First-principles data

revPBE predicts that rhombohedral RuHgP2 in R3m (under 6 GPa) has a density of states within about 0.2 eV of the Fermi level of 0.724 states/eV per atom and a mean Fermi velocity of 4.056 10⁵ m/s. LDA predicts that Ce3Ga in Pm-3m (on the lattice of Ce3Al) has a density of states within about 0.2 eV of the Fermi level of 3.212 states/eV per atom, a mean Fermi velocity of 1.396 10⁵ m/s and a largest spin moment on one atom of 0.000 μB. PBEsol predicts that tetragonal TaSiC2 in P-4m2 has a density of states within about 0.2 eV of the Fermi level of 0.507 states/eV per atom and a mean Fermi velocity of 4.163 10⁵ m/s. r²SCAN+D3(BJ) gives rhombohedral BiSn6As3 in R-3m (remark: doubtful: the k-mesh, or the interpolation on it, may be too coarse) a density of states within about 0.2 eV of the Fermi level of 0.253 states/eV per atom. PBEsol gives orthorhombic IrNb in Pmma (constrained to the WIr lattice) a density of states within about 0.2 eV of the Fermi level of 0.920 states/eV per atom, a Drude plasma energy (mean over directions) of 6.841 eV and a resistivity times mean free path, ρλ (mean over directions) of 6.474 10⁻¹⁶ Ω m². PBE predicts that tetragonal Al2CaSrO6 in P4/mmm (under 6 GPa) has a density of states within about 0.2 eV of the Fermi level of 0.632 states/eV per atom. PBEsol gives monoclinic NiPt2TiSi4 in Pm (biaxial ε∥ = +1.6%, (010) plane) a density of states within about 0.2 eV of the Fermi level of 0.621 states/eV per atom, an energy relative to the unstrained cell of 4.470 meV/atom and a mean in-plane stress, positive in tension of 2.813 GPa. PBE predicts that hexagonal OsBC in P-6m2 (constrained to the CoBC lattice) has a density of states within about 0.2 eV of the Fermi level of 0.728 states/eV per atom and a mean Fermi velocity of 4.471 10⁵ m/s.